DFT results

- Li4CrW2SbO12 [P1]: r²SCAN+U average Bader volume of Li 3.0 Å^3, average Bader volume of Cr 7.6 Å^3, average Bader volume of W 8.5 Å^3, average Bader volume of Sb 8.6 Å^3, average Bader volume of O 12.9 Å^3
- Zn5NiSc [P4/mmm]: r2SCAN (remark: metallic, and in good metals electrons carry most of the heat) ratio of bulk to shear moduli (K/G) 2.08, compressional wave velocity 4.85 km s⁻¹, sound velocity v_T (shear mode) 2.62 km s⁻¹, average speed of sound 2.93 km s⁻¹, Debye temperature (Θ_D) 350 K, minimum lattice contribution to the thermal conductivity 0.90 W m⁻¹ K⁻¹
- NiAgCl2F3 [C2/c]: HSE06 computed band gap 1.47 eV
- In2CrVO6 [R3]: r²SCAN+U electric field gradient V_zz at Cr 0.21 ×10²¹ V/m², (V_xx − V_yy)/V_zz at the Cr site 0.00, magnitude of the Cr quadrupole coupling constant 0.749 MHz, highest pure quadrupole resonance frequency of chromium 0.375 MHz, electric field gradient V_zz at V 8.32 ×10²¹ V/m², (V_xx − V_yy)/V_zz at the V site 0.00
- Pd6Sr2BAs [R-3m]: r2SCAN electronic density of states at the Fermi level N(E_F) 0.48 per eV per atom
- NiZr6S2 [P-62m]: r2SCAN formation energy -0.86 eV atom⁻¹
- Ni2MgY2 [Cmmm]: r2SCAN electric field gradient V_zz at Ni 4.43 ×10²¹ V/m², (V_xx − V_yy)/V_zz at the Ni site 0.50, magnitude of the Ni quadrupole coupling constant 17.3 MHz, highest pure quadrupole resonance frequency of nickel 9.02 MHz
- CuPd9Hf2 [P4/mmm]: r2SCAN Drude plasma frequency 3.77 eV, r.m.s. Fermi speed 3.98 ×10⁵ m/s, resistivity–mean free path product (ρλ) 16.9 ×10⁻¹⁶ Ω m², smallest principal plasma frequency 2.10 eV, ω_p,max 4.38 eV, product of bulk resistivity and mean free path (ρ_0λ) along the optimal axis 13.5 ×10⁻¹⁶ Ω m²
- PdRh2CoSc4 [R-3m]: r2SCAN (remark: metallic, and in good metals electrons carry most of the heat) ratio of bulk to shear moduli (K/G) 2.28, compressional wave velocity 5.43 km s⁻¹, sound velocity v_T (shear mode) 2.86 km s⁻¹, average speed of sound 3.19 km s⁻¹, Debye temperature (Θ_D) 372 K, minimum lattice contribution to the thermal conductivity 0.95 W m⁻¹ K⁻¹
- V3Fe2ZnO11 [P-1]: r²SCAN+U energy separation to the next valence band of the same spin 1.17 eV
- Ca2Tc2CP2 [C2/m]: r2SCAN formation energy -0.83 eV atom⁻¹
- Cd2GeSe4 [I-4]: r²SCAN+rVV10 VB1–VB2 splitting 0.00 eV
- Cu6TaZr2 [P6/mmm]: r2SCAN magnitude of the Ta quadrupole coupling constant 277 MHz, highest pure quadrupole resonance frequency of tantalum 59.4 MHz, electric field gradient V_zz at Cu 4.82 ×10²¹ V/m², (V_xx − V_yy)/V_zz at the Cu site 0.16, magnitude of the Cu quadrupole coupling constant 25.6 MHz, highest pure quadrupole resonance frequency of copper 12.9 MHz
- Ni5Sc [Cmmm]: r2SCAN net magnetization 0.34 μB/atom
- Na3SnSi3O9F [C2/m]: r2SCAN elastic stiffness constant C44 6.1 GPa, elastic stiffness constant C55 47.1 GPa, elastic stiffness constant C66 30.7 GPa, elastic stiffness constant C15 9.7 GPa, elastic stiffness constant C25 -4.0 GPa, elastic stiffness constant C35 -8.4 GPa
- Hf2ZrNi4Bi4 [I-42m]: r2SCAN effective mass of electrons in the (001) plane 1.1 m₀, m_e* along c 0.54 m₀